Simulation summary

Formula	Case	Theory	Imaginary frequency ν‡ (absolute value) [cm-1]	Hirshfeld fragment charge (first reactant) [e]
transition state of the gas-phase protolysis Rh(MeCp)(chd) + HI → Rh(chd)I + MeCpH	singlet path; MeCpH: 1-methylcyclopentadiene, chd: 1,3-cyclohexadiene	ωB97X-D3(BJ)	917	0.41